HSE06 run on LaOsGe3 (I4mm), (100) surface, 17.7 Å film finished: average DOS within approximately ±0.2 eV of the Fermi level = 0.315 states/eV per atom
optB88-vdW run on Y3PtGa3Sn2 (No. 189), (10-10) facet, 6.3 Å film (remark: doubtful) finished: average DOS within approximately ±0.2 eV of the Fermi level = 0.484 states/eV per atom